bare h-La2O3(0001), C atom (in C4F3; bonded to 2 C and F) of reacted hexafluorobutadiene (split into 3 × F (on La) and C4F3 (on La and O)), coverage 0.83 × 10¹⁴ cm⁻²
functional: HSE06 ΔSCF on r2SCAN+rVV10 geometries
remark: its lab check passed, but had no case like this; other products may be lower; a little less sure, as it converged slowly
C 1s binding energy (referenced to the vacuum level of the adsorbate-free surface, calibrated to one measured line): 292.51 eV

bare monoclinic ZrO2(-111), C atom (in C2H6N; bonded to 3 H and N; C-N 1.44 Å; one of 3 alike) of the adsorbed product of the step Hf(NMe2)3* → Hf(NMe2)2* + NMe2* (earlier: Hf(NMe2)4 dissociates at its bond to NMe2), coverage 0.75 per nm²
functional: HSE06 ΔSCF on r2SCAN+rVV10 geometries
remark: its lab check passed, but had no case like this; the product may have lower forms
C 1s binding energy (referenced to the vacuum level of the adsorbate-free surface, calibrated to one measured line): 290.20 eV

hydroxylated (-111) face of monoclinic-phase HfO2 bearing 2.3 terminal and 2.3 bridging OH groups per square nanometer, C atom (in C9H16HfN2; bonded to H, 2 C and Hf; one of 5 alike) of the adsorbed product of the step O-Hf(C5H5)(NMe2)2* + O → O-Hf(C5H5)(NMe2)(NMeCH2)* + OH (earlier: HfCp(NMe2)3 binds at O-H and loses NMe2 as HNMe2), coverage 0.76 × 10¹⁴ cm⁻²
functional: r2SCAN ΔSCF on r2SCAN+rVV10 geometries
remark: its lab check passed, but had no case like this; the product may have lower forms
C 1s binding energy (referenced to the vacuum level of the adsorbate-free surface, calibrated to one measured line): 289.61 eV

clean NiSi(010) (Pnma setting, b the shortest axis), C atom (bonded to H and 2 C, and to Ni of the surface) of intact adsorbed Ru(EtCp)2, coverage 0.44 × 10¹⁴ cm⁻²
functional: RPBE ΔSCF on r2SCAN+rVV10 geometries
remark: its lab check passed, but had no case like this; the thin slab distorts; the surface is metastable, as it has a lower form; partly dissociated, with a bond stretched by over 18%
C 1s binding energy (referenced to the Fermi level, calibrated to one measured line): 284.13 eV

β-Si3N4(0001) termination carrying 6.0 NH2 + 6.0 NH per nm², C atom (in C5H4F3O2, which has no bond to the surface; bonded to 3 F and C) of reacted trifluoroacetylacetone (enol) (split into C5H4F3O2 (with no bond to the surface) and H (on N)), coverage 0.67 × 10¹⁴ cm⁻²
functional: HSE06 ΔSCF on r2SCAN+rVV10 geometries
remark: its lab check passed, but had no case like this; other products may be lower; less sure, as electrons probably drifted into a level that the hole pulls down
C 1s binding energy (referenced to the vacuum level of the adsorbate-free surface, calibrated to one measured line): 296.31 eV

clean (001)-oriented C54 TiSi2 surface, C atom (bonded to 3 H and N; one of 6 alike) of intact adsorbed ZrCp(NMe2)3, coverage 0.64 × 10¹⁴ cm⁻²
functional: r2SCAN ΔSCF on r2SCAN+rVV10 geometries
remark: its lab check passed, but had no case like this; the thin slab distorts; the surface is metastable, as it has a lower form; at best metastable, as a reacted form is lower
C 1s binding energy (referenced to the Fermi level, calibrated to one measured line): 285.93 eV

AlN(10-10) with one NH2 on each surface Al atom and one H on each surface N atom, C atom (bonded to 3 H and Ga; C-Ga 1.98 Å) of intact adsorbed GaMe3, coverage 1.08 × 10¹⁴ cm⁻²
functional: HSE06 ΔSCF on r2SCAN+rVV10 geometries
remark: its lab check passed, but had no case like this
C 1s binding energy (referenced to the vacuum level of the adsorbate-free surface, calibrated to one measured line): 287.40 eV

bare Pt(111) surface, C atom (in C2H6In; bonded to 3 H and In; one of 2 alike) of the adsorbed product of the step InMe3 → InMe2* + Me*, coverage 0.94 × 10¹⁴ cm⁻²
functional: r2SCAN ΔSCF on r2SCAN+rVV10 geometries
remark: its lab check passed, but had no case like this; the program warned about the relaxation's electronic state; the product may have lower forms
C 1s binding energy (referenced to the Fermi level, calibrated to one measured line): 282.48 eV

α-cristobalite SiO2(101) with 4.9 single silanols per nm², C atom (in a molecule with no bond to the surface; bonded to 2 H, N and C; one of 2 alike) of intact adsorbed SiH3(NEt2), coverage 0.61 per nm²
functional: PBEsol ΔSCF on r2SCAN+rVV10 geometries
remark: its lab check passed, but had no case like this
C 1s binding energy (referenced to the vacuum level of the adsorbate-free surface, calibrated to one measured line): 291.13 eV

hydroxylated (1-102)-oriented α-Al2O3 slab with 4.1 singly coordinated and 4.1 bridging OH groups per nm², C atom (in C2H6Al; bonded to 3 H and Al) of reacted AlMe3 (split into C2H6Al (on Al and O) and CH3 (on Al)), coverage 0.82 × 10¹⁴ cm⁻²
functional: HSE06 ΔSCF on r2SCAN+rVV10 geometries
remark: its lab check passed, but had no case like this; other products may be lower
C 1s binding energy (referenced to the vacuum level of the adsorbate-free surface, calibrated to one measured line): 288.51 eV

clean (111) facet of bixbyite-structured In2O3, C atom (bonded to 3 H and C; C-C 1.52 Å) of intact adsorbed iPrOH, coverage 0.56 × 10¹⁴ cm⁻²
functional: PBEsol ΔSCF on r2SCAN+rVV10 geometries
C 1s binding energy (referenced to the vacuum level of the adsorbate-free surface, calibrated to one measured line): 290.14 eV

bare wurtzite ZnO(10-10), C atom (in C2H6N; bonded to 3 H and N; one of 2 alike) of the adsorbed product of the step ZrCp(NMe2)3 → Zr(C5H5)(NMe2)2* + NMe2*, coverage 0.75 per nm²
functional: r2SCAN ΔSCF on r2SCAN+rVV10 geometries
remark: its lab check passed, but had no case like this; the product may have lower forms
C 1s binding energy (referenced to the vacuum level of the adsorbate-free surface, calibrated to one measured line): 290.11 eV